single Ir-for-Ti substitution 1.3 Å under the terminating Al plane of Al3Ti(110) / rev-vdW-DF2 (remark: this method missed its lab check on pure metals) / substitution energy of Ir for Ti relative to bulk Ir and bulk Ti -0.27 eV / E_seg (vs. equivalent site 4.0 Å deep, negative when this site is preferred) 0.02 eV